Computed values

AgPt2Mg4 (#166), (0001) in-plane biaxial strain of -1.6% by DFT-PBEsol -> atomic volume 18 A^3/atom
Eu2MgZnAl6 (C222), +3% biaxial strain in the (100) plane by PET-OMat-S (machine-learned potential) -> atomic volume 23 A^3/atom
ZnTe (P6422), -3.6% biaxial strain in the (11-20) plane, other dimensions held by GW (G₀W₀@r²SCAN) -> computed band gap Eg 1.6 eV [observed: unstrained ZnTe (F-43m): band gap 2.26 eV (298 K)]
In2AlN2As (Cm) by PET-MAD-S 1.6 (machine-learned potential) -> atomic volume 17 A^3/atom